Simulation summary

According to r2SCAN, BaSr3Be4F16 (P-4) has a density of 4.04 g/cm³, an energy above competing phases of 27 meV/atom and a cohesive energy of 5.43 eV/atom.
At the r2SCAN+rVV10 level, CsAg2VSe4 (Ama2) shows a net moment of 0.00 μB per atom.
According to HSE06, as a correction to r2SCAN, a (2 0 1)-oriented surface of CaTa2O6 (Pnma) (against: InP) has an ionisation energy by HSE06 of 7.54 eV and an electron affinity by HSE06 of 2.38 eV.
According to HSE06, neutral V_{O} in Zn2In2O5 (R3m) (oxygen chemical potential at its upper limit) has a defect formation energy of 1.81 eV.
At the r2SCAN level, Na2PbS2 (C2/c) shows a net moment of 0.00 μB per atom.
According to the study of a defect (r2SCAN+rVV10, against HSE06's band edges, with one trapped carrier's self-interaction removed), K_{Ba} in Ba4Pt2HfTiO12 (P63mc) has a defect's formation energy in mid-gap, under the growth that favours it of -0.54 eV.
At the r2SCAN level, TiTcSi (Pnma) shows a net moment of 0.00 μB per atom.
According to r2SCAN+rVV10, KZr2OTe2 (P4/mmm) has a surface energy of the lowest termination of the easiest face of 0.31 J/m² and a work function of the lowest termination of the easiest face of 1.50 eV.
According to r2SCAN, InGaN2 (P-4m2) has an energy of formation of -0.30 eV per atom.
At the r2SCAN level, Y7CmSi8O28 (P1) shows a shear modulus of 61 GPa and a Young's modulus of 156 GPa.
At the an estimate of Ce³⁺'s light (r2SCAN+U ΔSCF and a learned potential's force constants, scaled to measurement) level, NaBaLaSiO5 (Ima2) shows an estimated energy of Ce³⁺'s 5d-4f emission of 2.31 eV.
According to r2SCAN, the (10-1) surface of Mg4MnTaN6 (C2) (slab: large) has an adsorption energy of O by r2SCAN of 0.51 eV.
According to r2SCAN, Ta2NbN3 (P-62m) has a net moment of 0.00 μB per atom.
At the r2SCAN level, GeSi3H2Cl2 (Pm) shows a density of 2.18 g/cm³, an energy above competing phases of 96 meV/atom and a cohesive energy of 3.50 eV/atom.
At the r2SCAN, against HSE06's band edges level, Ge_{As} in CsAlAs2Se5 (P1) shows a defect's acceptor level, above the valence-band top of 1.18 eV and a defect's deepest level, from the nearer band edge of 1.06 eV.
At the HSE06 level, AuRhS2 (P63/mmc) shows a calculated band gap of 1.58 eV.
At the PBEsol level, a (1 0 1)-oriented surface of RbIn31 (I4/mmm) shows a surface energy of 0.36 J/m².
According to r2SCAN, a (0001)-oriented surface of ZrMo3O8 (P-3m1) has an ionization potential of 6.31 eV.
According to r2SCAN+rVV10, Ga3Ge2As3 (I213) has a net moment of 0.00 μB per atom.
At the r2SCAN+rVV10 level, ZnTcO3F3 (P21) shows a bulk modulus of 38 GPa.
According to r2SCAN+rVV10, C6H8O2N2S (P-1) has a shear modulus of 6 GPa and a Young's modulus of 17 GPa.
At the r2SCAN+rVV10 level, Cs3RbTaO4 (Ima2) (remark: the magnetic order is undecided) shows a largest atomic moment of 0.02 μB, a magnetisation of 0.02 T and a size of the spin polarisation at Fermi level of 25 %.
According to r2SCAN+U+rVV10, MnAlI3 (R-3) has a density of 4.29 g/cm³ and an energy above competing phases of 299 meV/atom.
According to r2SCAN, Ba3Th3Ni2Zn4Si6 (C2/m) has a bulk modulus of 74 GPa.